DFT results

PBEsol gives Sc2Be2Se (P-6m2) a mean atomic volume of 16.2 A^3/atom. r²SCAN+U predicts that NiGeO3 (P2_1/c, #14) has a net magnetic moment μ of 0.00 μB per atom. r²SCAN+U gives Cu3MoO6 (Pa-3, #205) a bulk modulus of 129 GPa. r²SCAN+U gives MnPtO3 (R-3, #148) a mean atomic volume of 11.4 A^3/atom. r2SCAN predicts that YIr (Cmcm, #63) has a net magnetic moment μ of 0.00 μB per atom. r²SCAN+rVV10 predicts that NaBa8Sb7O24 (I-4m2, #119) has a calculated band gap of 0.67 eV. Meep, on r²SCAN with the gap of HSE06 gives SrBi4Nb2O11Te (Pmc2_1, #26) an ER of the wire-grid polarizer (WGP) at 248 nm of 48.7 dB and a wire-grid transmittance T at λ = 248 nm of 39 %. a switching path (energies and Berry phases in PBEsol) gives Rb4La2BiSbF16 (P1, #1) an ideal switching field of 19.4 MV/cm. r2SCAN predicts that AgRhS2 (R-3m, #166) has an enthalpy of formation of -0.47 eV/atom. PBEsol predicts that Sc3Ta3Au4 (P4/mmm, #123) has an enthalpy of formation of -0.51 eV/atom. AMSET without the carriers' screening of phonons (r²SCAN's bands fitted to HSE06's, with spin-orbit coupling) predicts that SbP (Pnma, #62) (temperature: 600, bands: hse06, carriers: electrons, doping: 19) has a polar optical phonon scattering rate of electrons in the pure crystal at 600 K of 12.4 per ps and an AMSET-predicted Seebeck coefficient α at 600 K for 10¹⁹ cm⁻³ electron doping of -259 μV/K. r²SCAN+U predicts that Zn2W3O8 (R-3m, #166) has a shear modulus of 77 GPa and a Young's modulus of elasticity of 201 GPa. r2SCAN predicts that LaNiRuP2 (I-4m2) has a calculated density of 7.00 g/cm^3, an E_compound − E_competing phases of 67 meV per atom, an E_coh of 5.38 eV/atom and a DOS(EF) of 0.67 per eV per atom. PBE0 gives Lu2O3 (Amm2, #38) a calculated minimum direct energy gap of 5.29 eV, a calculated density of 8.10 g/cm^3 and an E_compound − E_competing phases of 130 meV per atom. Experimentally, Lu2O3 (cubic, Ia-3) has a band gap of 5.8 eV. Experimentally, Lu2O3 (phase not stated) has a density of 9.42 g/cm³ (cubic). r2SCAN predicts that CaAs2O6 (P-31m) (temperature: 300) has a κL along c at 300 K (r2SCAN-BTE) of 7.77 W/(m K). r2SCAN predicts that V6PtZn (Pm-3, #200) has a calculated density of 8.63 g/cm^3, an E_compound − E_competing phases of 31 meV per atom, an E_coh of 4.67 eV/atom and a DOS(EF) of 0.95 per eV per atom. Boltzmann equation in r²SCAN+rVV10 gives VSi2N4 (P6_3/mmc, #194) (temperature: 300) a mean phonon Γ/ω (r2SCAN+vdW, 300 K) of 0.3 % and a wave-like tunneling fraction of the lattice thermal conductivity at 300 K from the Boltzmann transport equation with r2SCAN of 0.06 %. r²SCAN+rVV10 gives TeSe2 (R-3m, #166) a net magnetic moment μ of 0.00 μB per atom. r2SCAN gives Sr3LaGe4O12 (Im-3m, #229) a bulk modulus of 186 GPa. the Bethe-Salpeter equation for an X-ray absorption spectrum (on r²SCAN's bands) predicts that (OF2)(PF5) (C2/m, #12) has a BSE absorption cross-section at the first O K-edge peak of 9.66 Mb. r²SCAN+rVV10 gives NaGaBiSb3 (Pnma, #62) a shear modulus of 15 GPa and a Young's modulus of elasticity of 38 GPa. r2SCAN predicts that the (0001) facet of CaTiO3 (R-3, #148) has an E_surf of 1.02 J m-2. HSE06 predicts that Al2O3 (Pna2_1, #33) has a lattice contribution to the thermal conductivity at 300 K, maximum over all directions (Boltzmann transport, HSE06) of 10.21 W/(m K). HSE06 gives Li2Si2O5 (Imm2) a calculated band gap of 6.42 eV. r²SCAN+rVV10 predicts that the (100) facet of SnGe4Se5 (Pnma, #62) has a valence band maximum below the vacuum level of 4.92 eV. G0W0 with spin-orbit coupling gives Cs4Sn2Br3Cl9 (P4mm) a calculated band gap of 4.84 eV. r2SCAN gives BiSn4PTe4 (Cm, #8) a calculated density of 6.54 g/cm^3 and an E_coh of 2.96 eV/atom. r2SCAN predicts that WFe2B2 (P42/mnm) has a shear modulus of 151 GPa and a Young's modulus of elasticity of 380 GPa. HSE06 gives Na2LiTaNb2O6 (P3m1, #156) (temperature: 300) a lattice contribution to the thermal conductivity at 300 K, maximum over all directions (Boltzmann transport, HSE06) of 30.32 W/(m K), a direction-averaged LTC in the isotopically pure limit at 300 K (phonon BTE at the HSE06 level) of 21.17 W/(m K), a relative contribution of four-phonon processes to the scattering of heat-carrying modes at 300 K, from the Boltzmann transport equation with HSE06 of 10.8 %, a mean free path above which phonons carry half of the heat at 300 K (Boltzmann transport, HSE06) of 42.7 nm, an aa component of the lattice thermal conductivity tensor at 300 K (phonon Boltzmann equation, DFT-HSE06) of 30.32 W/(m K) and a phononic thermal conductivity κph parallel to the crystallographic b axis at 300 K from the BTE at the HSE06 level of 30.32 W/(m K). r2SCAN predicts that Zr3TaNi2 (Fd-3m, #227) has an E_compound − E_competing phases of 85 meV per atom and a DOS(EF) of 1.03 per eV per atom. HSE06 gives Ag5Mn4Ga5CrTe15 (Cm, #8) a calculated band gap of 1.09 eV. Boltzmann equation in r²SCAN+U gives Cu2Pd2O3 (I41/amd) (temperature: 300) an average lattice thermal conductivity at 300 K from the Boltzmann transport equation with r2SCAN+U of 16.08 W/(m K), a lattice thermal conductivity along the least conductive direction at 300 K (BTE, r2SCAN+U) of 14.24 W/(m K), a ratio of maximum to minimum directional lattice thermal conductivity at 300 K from the Boltzmann transport equation with r2SCAN+U of 1.19, a mean fractional linewidth ⟨Γ/ω⟩ at T = 300 K from the r2SCAN+U phonon Boltzmann equation of 0.79 % and a κC/(κP + κC) at T = 300 K (r2SCAN+U phonon BTE) of 2.01 %.